Simulation summary

slab model of the orthorhombic Pca21 Hf0.5Zr0.5O2 (101) surface (free-standing, 8 cation layers), c as the polar axis, Hf layers alternating with Zr layers, each surface carrying 1 adsorbed H2O per 37 Å² / one-shot HSE06 on r2SCAN+rVV10 orbitals and geometries (remark: not checked against measurements) / energy of the crystal that it was cut from relative to the bulk monoclinic (P21/c) phase 66.1 meV per cation
a free-standing (101) film of 4 cation layers cut from polar orthorhombic (Pmn21) HfO2, indexed on a 3.4 × 5.1 × 3.8 Å cell, bare, faces named by its polarization as cut / LDA on r2SCAN+rVV10 geometries (remark: not checked against measurements) / energy of the crystal that it was cut from relative to the bulk monoclinic (P21/c) phase 101.0 meV per cation
slab model of the orthorhombic Pca21 ZrO2 (111) surface (free-standing, 5 cation layers), polar along c, each face carrying 1 × 2 F in place of 1 O per 46 Å² / PBEsol on r2SCAN+rVV10 geometries (remark: not checked against measurements) / energy of the crystal that it was cut from relative to the bulk monoclinic (P21/c) phase 52.3 meV per cation